DFT results

Eu2ZnCu3Ga4 in Cm; HSE06 hybrid DFT (remark: doubtful: it includes the strain energy of another functional's geometry); formation energy referenced to the P4/nmm phases of EuCu2Ga2 and EuZn2Ga2: -0.908 meV/atom